crystal	symmetry	case	theory	remark	result
SrSb₃ (strontium antimonide)	No. 12	-	DFT (PBEsol)	-	formation energy -0.43 eV per atom
Ba₂MnTeO₆	No. 225	-	r2SCAN meta-GGA	not the ground state; without LO-TO splitting	highest zone-center phonon frequency 658 cm⁻¹
Ag₂In₂SeSTe₂	No. 1	-	HSE06 hybrid DFT	-	density 5.594 g/cm³; mean distance to the nearest neighbour 2.607 Å; lattice constant a 6.267 Å; lattice constant b 6.304 Å; lattice constant c 7.464 Å; mean distance from S to its 4 nearest neighbours 2.540 Å
Cs2KCuF6	Fm-3m	-2.4% biaxial strain in the (111) plane	AK13	-	net magnetic moment 0.20 μB per atom